1. W3HfS4Se4 (space group #187): GFN1-xTB (tight binding) (remark: without LO-TO splitting) top zone-centre optical mode 414 cm-1
2. AlBAsSb (space group #160): DFT (LDA) formation energy per atom 0.3 eV atom⁻¹
3. GeTiO4 (space group #31), keeping the GeSiO4 lattice: GLLB-SC effective mass of electrons 1.19 m₀
4. ordered Mg0.75Cd0.25O (space group #8), P = 4 GPa: DFT-PBEsol hole conductivity effective mass (directional harmonic mean) 2.267 m₀
5. LiAlTi2O6 (space group #25), P = 3 GPa: DFT (LDA) hole conductivity effective mass (directional harmonic mean) 2.291 m₀
6. La2O3 (lanthanum oxide) (space group #191), initial space group P-62m: DFT-PBEsol formation energy per atom -3.3 eV atom⁻¹ [measured: La2O3 (A-type hexagonal, P-3m1): formation enthalpy = -1793.7 kJ/mol]
7. Fe2CoNi (space group #123), +2% (001) biaxial strain: DFT-PBEsol length of lattice vector a 2.927 Å, unit-cell edge length c 5.194 Å, mass per unit volume 8.557 g/cm^3, average nearest-neighbour interatomic distance 2.443 Å, smallest first-neighbour distance of cobalt 2.443 Å, longest Co–neighbour distance in the first coordination sphere 2.927 Å
8. InH2F (space group P4/mmm): DFT-PBE atomic volume 16 Å^3/atom